Computed values

When Sc-site Cu (CuSc) in cubic Sc₂O₃ (Ia-3) (at the 8a Wyckoff position with 6 O nearest neighbours, average distance 2.12 Å) is calculated with r2SCAN, the closest copper–oxygen distance, charge state +2 is 1.95 Å, the displacement of Cu from the lattice site in charge state +2 is 0.00 Å, the closest copper–oxygen distance, charge state +1 is 1.95 Å, the displacement of Cu from the lattice site in charge state +1 is 0.00 Å, the closest copper–oxygen distance, charge state 0 is 2.05 Å and the displacement of Cu from the lattice site in charge state 0 is 0.00 Å.
We ran r2SCAN on Hf-site Cu (CuHf) in t-HfO₂ (remark: this charge state isn't settled) and found that its closest copper–oxygen distance, charge state +7 is 1.80 Å, its displacement of Cu from the lattice site in charge state +7 is 0.92 Å, its closest copper–oxygen distance, charge state -2 is 1.95 Å, its displacement of Cu from the lattice site in charge state -2 is 0.32 Å, its closest copper–oxygen distance, charge state -3 is 2.10 Å and its displacement of Cu from the lattice site in charge state -3 is 0.24 Å.